First-principles data

Formula & Symmetry & Case & Method & Remark & Result \\
\hline
titanium disilicide (TiSi$_2$) & Cmcm & $\mathrm{Si_{i}}$, non-split, open-site interstitial, lowest E$_f$ of those found & r2SCAN & - & relaxation volume in a 108-site supercell 19.1 Å³ \\
ZB gallium arsenide & - & $\mathrm{As_{Ga}}$, global-minimum configuration found for each charge state & r2SCAN & - & trace of the relaxation volume tensor for q = +1, E$_F$ at the VBM 8.9 Å³; Ω$_{rel}$ for q = +1 with E$_F$ at the conduction-band minimum 26.7 Å³; slope of defect formation energy vs. (001) biaxial tensile strain, charge state +1, Fermi level at VBM -46 meV/%; rate of change of formation energy with axial tensile strain, stress applied along [110] only, charge +1, electron chemical potential at the valence band maximum -23 meV/% \\
rhombohedral lanthanum aluminate & R-3c & $\mathrm{v_{O}}$–$\mathrm{v_{La}}$, global-minimum configuration found for each charge state & HSEsol & rough, as the host's stress is far from linear; not checked against measurements & trace of the relaxation volume tensor for q = -1, E$_F$ at the VBM -0.8 Å³; Ω$_{rel}$ for q = -1 with E$_F$ at the conduction-band minimum 1.0 Å³; slope of defect formation energy vs. (001) biaxial tensile strain, charge state -1, Fermi level at VBM 89 meV/%; rate of change of the formation energy with uniaxial-stress tensile strain along [100], q = -1, Fermi energy at the valence band edge, lowest value over orientations -56 meV/%; upper limit over orientations of the formation energy vs. tensile strain slope, uniaxial stress along [100], charge -1, Fermi energy at the valence band edge 53 meV/% \\
bixbyite indium oxide & Ia-3 & $\mathrm{v_{O}}$–$\mathrm{v_{In}}$, global-minimum configuration found for each charge state & HSE06 & not checked against measurements & trace of the relaxation volume tensor for q = -1, E$_F$ at the VBM 4.4 Å³; Ω$_{rel}$ for q = -1 with E$_F$ at the conduction-band minimum -1.6 Å³; (dE_f/dε_∥)_min over orientations, (001) biaxial strain, tension positive, q = -1, E$_F$ = E$_{VBM}$ -70 meV/%; upper bound over defect orientations of the formation energy change per unit tensile biaxial strain in the (001) plane, charge -1, Fermi level at VBM -33 meV/%; rate of change of the formation energy with uniaxial-stress tensile strain along [110], q = -1, Fermi energy at the valence band edge, lowest value over orientations -49 meV/%; upper limit over orientations of the formation energy vs. tensile strain slope, uniaxial stress along [110], charge -1, Fermi energy at the valence band edge 23 meV/% \\
α-gallium nitride & - & $\mathrm{O_{i}}$, global-minimum configuration found for each charge state & r2SCAN & the same atoms are lower as another defect; not checked against measurements & trace of the relaxation volume tensor for q = +1, E$_F$ at the VBM 12.5 Å³; Ω$_{rel}$ for q = +1 with E$_F$ at the conduction-band minimum 18.2 Å³; slope of defect formation energy vs. (001) biaxial tensile strain, charge state +1, Fermi level at VBM -276 meV/%; rate of change of the formation energy with uniaxial-stress tensile strain along [100], q = +1, Fermi energy at the valence band edge, lowest value over orientations -117 meV/%; upper limit over orientations of the formation energy vs. tensile strain slope, uniaxial stress along [100], charge +1, Fermi energy at the valence band edge -45 meV/% \\
α-quartz SiO2 & P3221 & interstitial B, in its lowest form at each charge & HSE06 & not checked against measurements & trace of the relaxation volume tensor for q = -1, E$_F$ at the VBM 27.4 Å³; Ω$_{rel}$ for q = -1 with E$_F$ at the conduction-band minimum 10.6 Å³; slope of defect formation energy vs. (001) biaxial tensile strain, charge state -1, Fermi level at VBM -123 meV/%; rate of change of the formation energy with uniaxial-stress tensile strain along [100], q = -1, Fermi energy at the valence band edge, lowest value over orientations -90 meV/%; upper limit over orientations of the formation energy vs. tensile strain slope, uniaxial stress along [100], charge -1, Fermi energy at the valence band edge -35 meV/% \\
monoclinic hafnium oxide & - & $\mathrm{Li_{i}}$–$\mathrm{N_{O}}$, global-minimum configuration found for each charge state & DD-r2SCAN & the pair may not be bound; not checked against measurements & trace of the relaxation volume tensor for q = +3, E$_F$ at the VBM 4.1 Å³; Ω$_{rel}$ for q = +3 with E$_F$ at the conduction-band minimum 7.8 Å³ \\
vanadium disilicide (VSi$_2$) & P6$_2$22 & H interstitial migration, at the highest-energy saddle point for 3D diffusion, H coordinated by 2 Si and 1 V & r2SCAN & rough, from a coarse k-mesh & Ω$_{rel}$ 3.9 Å³ \\
cubic Y2O3 & Ia-3 & vacancy of O, in its lowest form at each charge & DD-r2SCAN & not checked against measurements & V$_{rel}$ (q = 0) 1.5 Å³; biaxial strain coefficient of the defect formation energy ((001) plane, tensile positive), lowest value over all orientations, charge state 0 -23 meV/%; max. slope of formation energy vs. (001) biaxial tensile strain across orientational variants of the defect, charge 0 -8 meV/%; rate of change of the formation energy with uniaxial-stress tensile strain along [110], q = 0, lowest value over orientations -14 meV/%; highest slope of formation energy vs. tensile strain among defect orientations, uniaxial stress along [110], charge 0 3 meV/% \\
Si2N2O & Cmc21 & vacancy of N next to a vacancy of Si, in its lowest form at each charge & HSE06 & not checked against measurements & V$_{rel}$ (q = 0) -16.9 Å³ \\
CuAl2 & I4/mcm & S trapped at a vacancy of Cu, S next to 5 Al and 1 Cu, one Al atom moved from its own site to a site of Cu & r2SCAN & rough, from a coarse k-mesh & Ω$_{rel}$ 13.9 Å³ \\
wurtzite aluminum nitride & - & $\mathrm{Y_{Al}}$–$\mathrm{O_{N}}$, global-minimum configuration found for each charge state & HSE06 & not checked against measurements & trace of the relaxation volume tensor for q = +1, E$_F$ at the VBM 10.8 Å³; Ω$_{rel}$ for q = +1 with E$_F$ at the conduction-band minimum 17.8 Å³; slope of defect formation energy vs. (001) biaxial tensile strain, charge state +1, Fermi level at VBM -177 meV/%; rate of change of the formation energy with uniaxial-stress tensile strain along [100], q = +1, Fermi energy at the valence band edge, lowest value over orientations -77 meV/%; upper limit over orientations of the formation energy vs. tensile strain slope, uniaxial stress along [100], charge +1, Fermi energy at the valence band edge -34 meV/% \\
Ta & Im-3m & interstitial B, in the lowest form on its migration path & PBEsol & this method missed its lab check & Ω$_{rel}$ 10.0 Å³ \\
Ru$_2$Al$_3$ & I4/mmm & $\mathrm{O_{i}}$, lowest-energy site, O coordinated by 3 Al and 1 Ru & r2SCAN & rough, from a coarse k-mesh & Ω$_{rel}$ 9.8 Å³ \\
corundum (alumina) & - & $\mathrm{v_{Al}}$–$\mathrm{Sc_{Al}}$, in the lowest-lying minimum on its diffusion path & HSE06 & a rival form or path lies close; not checked against measurements & trace of the relaxation volume tensor for q = -3, E$_F$ at the VBM 14.0 Å³; Ω$_{rel}$ for q = -3 with E$_F$ at the conduction-band minimum -10.7 Å³ \\
L12 scandium trialuminide & - & $\mathrm{Be_{Sc}}$ & PBEsol & not checked against measurements & Ω$_{rel}$ -4.0 Å³; lower bound over defect orientations of the formation energy change per unit tensile biaxial strain in the (001) plane 32 meV/%; (dE_f/dε_∥)_max over orientations, (001) biaxial strain, tension positive 44 meV/%; dE_f/dε for uniaxial stress ∥ [100] (ε > 0 in tension, min. over orientations) 8 meV/%; maximum ∂E$_{form}$/∂ε over orientations, uniaxial tension along [100] with lateral relaxation 18 meV/% \\